DFT results

a freestanding (100)-oriented tetragonal Hf0.5Zr0.5O2 (P42/nmc) thin film with a thickness of 8 cation layers (indexed using lattice parameters 3.6, 3.6 and 5.2 Å, alternating planes of hafnium and zirconium, uptake of 3 HCl per 37 Å² cell on each face) was studied in one-shot HSE06 on r2SCAN+rVV10 orbitals and geometries (remark: this method missed its lab check; some molecules are loosely bound and turn easily; sensitive to the arrangement of H; the k-mesh can miss a band edge), where its ionisation energy (from the bulk band edge, mean of both faces) equals 9.20 eV.